r2SCAN run on CuTiP (Pnma) finished: Drude plasma frequency = 2.27 eV, root mean square (RMS) electron velocity on the Fermi surface = 3.52 ×10⁵ m/s, resistivity–mean free path product (ρλ) = 35.0 ×10⁻¹⁶ Ω m², ω_p,min = 2.16 eV, plasma frequency along the direction where it is highest = 2.38 eV, ρ × λ (best axis) = 33.5 ×10⁻¹⁶ Ω m²
r2SCAN run on Ru5Nb2Ge (Pbam) finished: spectral reflectance R(λ) at 450 nm = 62 %, spectral reflectance R(λ) at 550 nm = 59 %, spectral reflectance R(λ) at 633 nm = 56 %, spectral reflectance R(λ) at 650 nm = 56 %
r2SCAN run on Ti5NbGa3 (P63/mcm) finished: ρ × λ (worst axis) = 53.3 ×10⁻¹⁶ Ω m², current spin polarization = 3 %
r2SCAN run on MgAgAu4Zn2 (R-3m) finished: spectral reflectance R(λ) at 450 nm = 77 %, spectral reflectance R(λ) at 550 nm = 69 %, spectral reflectance R(λ) at 633 nm = 77 %, spectral reflectance R(λ) at 650 nm = 79 %